Within PET-OMat-S (machine-learned potential), TaMo₂ (I4/mmm, No. 139) is found to have an energy of formation of -0.2 eV per atom.
Pb₂NiV₂O₈ (P2₁/m, No. 11) was studied in PBE+U, where its lattice constant a equals 7.530 Å, its lattice constant b equals 6.470 Å, its lattice constant c equals 8.964 Å and its β of the conventional cell equals 112.4 °.
Within DFT-PBEsol, a two-dimensional structure of BiSbTe₃ (remark: doubtful) is found to have an electron affinity of 3.9 eV.
Within DFT-PBE, layered LiNiO2 (R-3m) is found to have a lattice constant a of 2.896 Å, a lattice constant c of 14.20 Å, a density of 4.715 g/cm³, a mean distance to the nearest neighbour of 2.012 Å, a shortest distance from O to its first shell of neighbours of 1.973 Å and a longest distance from O to its first shell of neighbours of 2.130 Å. In experiments on it, a = 2.88, c = 14.2 Å (rhombohedral CsCl2I type, X-ray diffraction) and the density is 4.78 g/cm³.
Within DFT-PBEsol, Nb₂TiVS₈ (Cm, No. 8) (+3% biaxial strain in (001), no Poisson relaxation) is found to have a mean distance to the nearest neighbour of 2.335 Å, a shortest distance from Ti to its first shell of neighbours of 2.276 Å and a longest distance from Ti to its first shell of neighbours of 2.528 Å.
ilmenite-type MgSnO3 (R-3) was studied in PET-OMat-S (machine-learned potential), where its elastic constant C44 equals 65.08 GPa, its Poisson's ratio (Hill average) equals 0.276, its longitudinal speed of sound in a polycrystal equals 6.614 km/s, its transverse speed of sound in a polycrystal equals 3.677 km/s and its elastic Debye temperature equals 536.5 K.
Within DFT (r2SCAN), HfTiN₂ (P6̄m2, No. 187) is found to have a lattice constant a of 3.045 Å, a lattice constant c of 5.265 Å, a density of 9.992 g/cm³, a mean distance to the nearest neighbour of 2.184 Å, a shortest distance from Ti to its first shell of neighbours of 2.172 Å and a longest distance from Ti to its first shell of neighbours of 2.172 Å.
Within DFT (LDA), HFeO₂ (Pmn2₁, No. 31) (strained +6.75% in shear between [100] and [001]) is found to have a mean distance to the nearest neighbour of 1.363 Å, a shortest distance from Fe to its first shell of neighbours of 1.874 Å and a longest distance from Fe to its first shell of neighbours of 1.918 Å.
HfTiSi₂ (Pmmm, No. 47) was studied in SCAN (remark: doubtful: it includes the strain energy of another functional's geometry), where its energy of formation equals -0.5 eV per atom.
Within PBE+D3(BJ), VNbSe₄ (P6̄m2, No. 187) is found to have a lattice constant a of 3.364 Å, a lattice constant c of 12.38 Å, a density of 6.294 g/cm³, a mean distance to the nearest neighbour of 2.540 Å, a shortest distance from Nb to its first shell of neighbours of 2.581 Å and a longest distance from Nb to its first shell of neighbours of 2.581 Å.
Within PET-OMat-S (machine-learned potential), WTaSe₄ (P3̄m1, No. 164) (remark: doubtful: it includes the strain energy of another functional's geometry) is found to have an energy of formation of -0.7 eV per atom.
Within DFT-PBEsol, YScInN₃ (Imm2, No. 44) (-2.4% biaxial strain in (001), no Poisson relaxation) is found to have an energy relative to the unstrained cell of 22.82 meV/atom and a mean in-plane stress, positive in tension of -12.12 GPa.
Ti₂Nb₃VN₆ (Cm, No. 8) was studied in DFT-PBE, where its volume equals 10 Å³ per atom.
Within MACE-MPA-0 (machine-learned potential), BaHgO₂ (R3̄m, No. 166) is found to have an elastic constant C44 of 1.91 GPa, a Poisson's ratio (Hill average) of 0.422, a longitudinal speed of sound in a polycrystal of 3.161 km/s, a transverse speed of sound in a polycrystal of 1.158 km/s and an elastic Debye temperature of 134.2 K.
Within PBE+D3(BJ), gray selenium (Se) (P = 1 GPa) is found to have a lattice constant a of 3.979 Å, a lattice constant c of 5.147 Å, a density of 5.574 g/cm³, a mean distance to the nearest neighbour of 2.453 Å, a shortest distance from Se to its first shell of neighbours of 2.453 Å and a longest distance from Se to its first shell of neighbours of 2.453 Å. Experiment gives Se (P3121) at ambient pressure a = 4.364 Å (300 K). Experiment gives Se (gray (metallic), hexagonal, P3121) at ambient pressure a density of 4.81 g/cm³ (293 K).
Within GW (G₀W₀@PBE), CdZnS₂ (P3m1, No. 156) is found to have a computed smallest direct gap of 2.416 eV.